First-principles data

RPBE predicts that Au4 Ba1 Ca2(1 1 2) (Immm, #71) has a hydrogen adsorption energy calculated with the RPBE functional of 0.05 eV.
RPBE gives As3 Ge2 Mg2 P1 (C2, #5) (remark: −0.09 eV on another face) a hydrogen adsorption energy calculated with the RPBE functional of -0.42 eV.